When Sn on Zr's site in monoclinic ZrO2 (P21/c) (in its lowest form at each charge) is calculated with r2SCAN (remark: not checked against measurements), the lowest principal value of the force dipole tensor at defect charge q = 0 (positive when it dilates the crystal) is -3.0 eV, the second-largest principal component of the elastic dipole tensor for charge state 0 (positive if the defect expands the lattice) is -0.6 eV and the P1 in the 0 charge state (elastic dipole principal values ordered P1 ≥ P2 ≥ P3, positive for dilatation of the crystal) is 1.8 eV. When Re on Co's site in hcp Co (P63/mmc) is calculated with RPBE (remark: this method missed its lab check), the minimum principal component of the elastic dipole tensor (positive = expansive) is 2.1 eV, the intermediate eigenvalue of the elastic dipole tensor (positive for lattice expansion) is 4.0 eV and the highest principal component of the elastic dipole tensor, P_max (positive for expansion of the host) is 4.0 eV. We ran HSE06 on a vacancy of As next to interstitial H in zinc-blende GaAs (F-43m) (in its lowest form at each charge) and found that its lowest principal value of the force dipole tensor at defect charge q = 0 (positive when it dilates the crystal) is -13.0 eV, its second-largest principal component of the elastic dipole tensor for charge state 0 (positive if the defect expands the lattice) is -2.6 eV and its P1 in the 0 charge state (elastic dipole principal values ordered P1 ≥ P2 ≥ P3, positive for dilatation of the crystal) is 3.4 eV. We ran HSE06 on interstitial Ni in β-Ga2O3 (C2/m) (in the lowest form on its migration path) (remark: a rival form or path lies close; the supercell may bias an open shell's anisotropy; not checked against measurements) and found that its lowest principal elastic dipole moment at charge +1 and EF = Ev (positive sign: defect expands the lattice) is 7.7 eV, its intermediate principal value of the elastic dipole tensor (positive = expansive) for charge state +1, Fermi level at the VBM is 12.3 eV and its maximum eigenvalue of the elastic dipole tensor Pij for q = +1 and EF = E_VBM (positive = expansive) is 15.1 eV. When a substitutional zinc impurity at the aluminum site (ZnAl) in wurtzite AlN (in its lowest form at each charge) is calculated with HSE06 (remark: not checked against measurements), the lowest principal elastic dipole moment at charge +1 and EF = Ev (positive sign: defect expands the lattice) is 0.8 eV, the intermediate principal value of the elastic dipole tensor (positive = expansive) for charge state +1, Fermi level at the VBM is 6.6 eV and the maximum eigenvalue of the elastic dipole tensor Pij for q = +1 and EF = E_VBM (positive = expansive) is 10.1 eV. When the complex formed by a substitutional fluorine impurity at the oxygen site and an interstitial hydrogen atom (F_O–H_i) in alpha-Al2O3 (in its lowest form at each charge) is calculated with r2SCAN (remark: the pair may not be bound; not checked against measurements), the lowest principal elastic dipole moment at charge +2 and EF = Ev (positive sign: defect expands the lattice) is 2.3 eV, the intermediate principal value of the elastic dipole tensor (positive = expansive) for charge state +2, Fermi level at the VBM is 3.7 eV and the maximum eigenvalue of the elastic dipole tensor Pij for q = +2 and EF = E_VBM (positive = expansive) is 26.3 eV. We ran PBEsol on an interstitial magnesium atom (Mg_i) in bixbyite Y2O3 (in the lowest form on its migration path) (remark: a rival form or path lies close; not checked against measurements) and found that its lowest principal elastic dipole moment at charge +2 and EF = Ev (positive sign: defect expands the lattice) is 8.4 eV, its intermediate principal value of the elastic dipole tensor (positive = expansive) for charge state +2, Fermi level at the VBM is 9.4 eV and its maximum eigenvalue of the elastic dipole tensor Pij for q = +2 and EF = E_VBM (positive = expansive) is 11.3 eV. When an interstitial sulfur atom (S_i) in β-Si3N4 (in the lowest form on its migration path) is calculated with r2SCAN (remark: a rival form or path lies close; not checked against measurements), the lowest principal elastic dipole moment at charge -2 and EF = Ev (positive sign: defect expands the lattice) is 3.6 eV, the intermediate principal value of the elastic dipole tensor (positive = expansive) for charge state -2, Fermi level at the VBM is 3.6 eV and the maximum eigenvalue of the elastic dipole tensor Pij for q = -2 and EF = E_VBM (positive = expansive) is 9.2 eV. We ran HSE06 on the complex formed by a substitutional magnesium impurity at the hafnium site and an interstitial hydrogen atom (Mg_Hf–H_i) in monoclinic HfO2 (in its lowest form at each charge) (remark: not checked against measurements) and found that its lowest principal elastic dipole moment at charge -1 and EF = Ev (positive sign: defect expands the lattice) is -2.8 eV, its intermediate principal value of the elastic dipole tensor (positive = expansive) for charge state -1, Fermi level at the VBM is -1.1 eV and its maximum eigenvalue of the elastic dipole tensor Pij for q = -1 and EF = E_VBM (positive = expansive) is 5.5 eV. We ran PBEsol on an interstitial copper atom (Cu_i) in cubic Sc2O3 (in the lowest form on its migration path) (remark: a rival form or path lies close; not checked against measurements) and found that its lowest principal elastic dipole moment at charge +1 and EF = Ev (positive sign: defect expands the lattice) is 6.5 eV, its intermediate principal value of the elastic dipole tensor (positive = expansive) for charge state +1, Fermi level at the VBM is 9.2 eV and its maximum eigenvalue of the elastic dipole tensor Pij for q = +1 and EF = E_VBM (positive = expansive) is 9.2 eV. We ran PBEsol on an interstitial beryllium atom (Be_i) in InGaZnO4 (No. 10) (with its cations ordered, in the lowest form on its migration path) (remark: a rival form or path lies close; not checked against measurements) and found that its lowest principal elastic dipole moment at charge +2 and EF = Ev (positive sign: defect expands the lattice) is -1.8 eV, its intermediate principal value of the elastic dipole tensor (positive = expansive) for charge state +2, Fermi level at the VBM is 4.0 eV and its maximum eigenvalue of the elastic dipole tensor Pij for q = +2 and EF = E_VBM (positive = expansive) is 23.0 eV. We ran r2SCAN on an interstitial carbon atom (C_i) in hexagonal close-packed Ru (in the lowest form on its migration path) (remark: a rival form or path lies close; the same calculation in PBEsol missed its lab check) and found that its minimum principal component of the elastic dipole tensor (positive = expansive) is 16.3 eV, its intermediate eigenvalue of the elastic dipole tensor (positive for lattice expansion) is 16.3 eV and its highest principal component of the elastic dipole tensor, P_max (positive for expansion of the host) is 18.2 eV. When the complex formed by a substitutional aluminum impurity at the gallium site and a substitutional fluorine impurity at the nitrogen site (AlGa–FN) in hexagonal GaN (in its lowest form at each charge) is calculated with DD-r²SCAN (remark: not checked against measurements), the lowest principal elastic dipole moment at charge +2 and EF = Ev (positive sign: defect expands the lattice) is 2.2 eV, the intermediate principal value of the elastic dipole tensor (positive = expansive) for charge state +2, Fermi level at the VBM is 8.7 eV and the maximum eigenvalue of the elastic dipole tensor Pij for q = +2 and EF = E_VBM (positive = expansive) is 9.1 eV. We ran PBEsol on a substitutional tungsten impurity at the tantalum site (WTa) in theta-TaN (remark: not checked against measurements) and found that its minimum principal component of the elastic dipole tensor (positive = expansive) is -4.1 eV, its intermediate eigenvalue of the elastic dipole tensor (positive for lattice expansion) is -3.4 eV and its highest principal component of the elastic dipole tensor, P_max (positive for expansion of the host) is -3.4 eV. When the complex formed by a substitutional boron impurity at the silicon site and a silicon vacancy (BSi–VSi) in C54 TiSi2 (in the lowest form on its migration path) is calculated with PBEsol (remark: a rival form or path lies close; not checked against measurements), the minimum principal component of the elastic dipole tensor (positive = expansive) is -7.8 eV, the intermediate eigenvalue of the elastic dipole tensor (positive for lattice expansion) is -7.3 eV and the highest principal component of the elastic dipole tensor, P_max (positive for expansion of the host) is -1.5 eV. We ran r2SCAN on Sc on Si's site in 4H-SiC (P63mc) (in its lowest form at each charge) (remark: not checked against measurements) and found that its lowest principal elastic dipole moment at charge -1 and EF = Ev (positive sign: defect expands the lattice) is 12.9 eV, its intermediate principal value of the elastic dipole tensor (positive = expansive) for charge state -1, Fermi level at the VBM is 14.3 eV and its maximum eigenvalue of the elastic dipole tensor Pij for q = -1 and EF = E_VBM (positive = expansive) is 14.3 eV. We ran RPBE on an interstitial helium atom (He_i) in cubic TiC (in the lowest form on its migration path) (remark: not checked against measurements) and found that its minimum principal component of the elastic dipole tensor (positive = expansive) is 8.5 eV, its intermediate eigenvalue of the elastic dipole tensor (positive for lattice expansion) is 10.9 eV and its highest principal component of the elastic dipole tensor, P_max (positive for expansion of the host) is 10.9 eV. We ran HSE06 on the complex formed by indium at a substitutional site and an interstitial hydrogen atom (In_Si–H_i) in diamond cubic Si (in its lowest form at each charge) and found that its lowest principal value of the force dipole tensor at defect charge q = 0 (positive when it dilates the crystal) is 10.0 eV, its second-largest principal component of the elastic dipole tensor for charge state 0 (positive if the defect expands the lattice) is 11.7 eV and its P1 in the 0 charge state (elastic dipole principal values ordered P1 ≥ P2 ≥ P3, positive for dilatation of the crystal) is 12.7 eV. We ran r2SCAN on a substitutional rhodium impurity at the indium site (RhIn) in bixbyite In2O3 (No. 206) (in its lowest form at each charge) (remark: the supercell may bias an open shell's anisotropy; not checked against measurements) and found that its lowest principal elastic dipole moment at charge +2 and EF = Ev (positive sign: defect expands the lattice) is -6.3 eV, its intermediate principal value of the elastic dipole tensor (positive = expansive) for charge state +2, Fermi level at the VBM is -4.4 eV and its maximum eigenvalue of the elastic dipole tensor Pij for q = +2 and EF = E_VBM (positive = expansive) is -2.1 eV. When interstitial Ag in C (Fd-3m) (in the lowest form on its migration path) is calculated with r2SCAN (remark: this method missed its lab check), the lowest principal elastic dipole moment at charge +1 and EF = Ev (positive sign: defect expands the lattice) is 44.6 eV, the intermediate principal value of the elastic dipole tensor (positive = expansive) for charge state +1, Fermi level at the VBM is 57.6 eV and the maximum eigenvalue of the elastic dipole tensor Pij for q = +1 and EF = E_VBM (positive = expansive) is 103.6 eV. We ran DD-r²SCAN on the complex formed by an interstitial hydrogen atom and an interstitial hydrogen atom (H_i–H_i) in zircon (ZrSiO4) (in its lowest form at each charge) (remark: the pair may not be bound; not checked against measurements) and found that its lowest principal elastic dipole moment at charge -2 and EF = Ev (positive sign: defect expands the lattice) is 4.3 eV, its intermediate principal value of the elastic dipole tensor (positive = expansive) for charge state -2, Fermi level at the VBM is 11.0 eV and its maximum eigenvalue of the elastic dipole tensor Pij for q = -2 and EF = E_VBM (positive = expansive) is 15.0 eV. We ran r2SCAN on O on N's site next to O on N's site in BN (F-43m) (in its lowest form at each charge) (remark: the pair may not be bound; not checked against measurements) and found that its lowest principal elastic dipole moment at charge +2 and EF = Ev (positive sign: defect expands the lattice) is 3.1 eV, its intermediate principal value of the elastic dipole tensor (positive = expansive) for charge state +2, Fermi level at the VBM is 3.6 eV and its maximum eigenvalue of the elastic dipole tensor Pij for q = +2 and EF = E_VBM (positive = expansive) is 4.3 eV. When a substitutional antimony impurity at the lanthanum site (SbLa) in hexagonal La2O3 (No. 164) (in its lowest form at each charge) is calculated with r2SCAN (remark: not checked against measurements), the lowest principal value of the force dipole tensor at defect charge q = 0 (positive when it dilates the crystal) is -2.0 eV, the second-largest principal component of the elastic dipole tensor for charge state 0 (positive if the defect expands the lattice) is -2.0 eV and the P1 in the 0 charge state (elastic dipole principal values ordered P1 ≥ P2 ≥ P3, positive for dilatation of the crystal) is -0.1 eV. When N on O's site in MgO (Fm-3m) (in its lowest form at each charge) is calculated with r2SCAN (remark: the supercell may bias an open shell's anisotropy; not checked against measurements), the lowest principal elastic dipole moment at charge +1 and EF = Ev (positive sign: defect expands the lattice) is 2.0 eV, the intermediate principal value of the elastic dipole tensor (positive = expansive) for charge state +1, Fermi level at the VBM is 2.0 eV and the maximum eigenvalue of the elastic dipole tensor Pij for q = +1 and EF = E_VBM (positive = expansive) is 9.2 eV.